HoRhSi (space group Pnma, orthorhombic)
functional: DFT (r2SCAN)
remark: metallic, and in good metals electrons carry most of the heat
B/G ratio: 2.02
longitudinal elastic wave velocity (v_l): 4.96 km s⁻¹
transverse elastic wave velocity v_t: 2.71 km s⁻¹
Debye sound velocity v_D: 3.02 km s⁻¹
Debye temperature T_D: 346 K
minimum phonon thermal conductivity: 0.85 W/m-K

Ag3BiF7 (space group Cm)
functional: DFT (r2SCAN)
B/G ratio: 4.59
longitudinal elastic wave velocity (v_l): 3.23 km s⁻¹
transverse elastic wave velocity v_t: 1.33 km s⁻¹
Debye sound velocity v_D: 1.50 km s⁻¹
Debye temperature T_D: 179 K
minimum phonon thermal conductivity: 0.52 W/m-K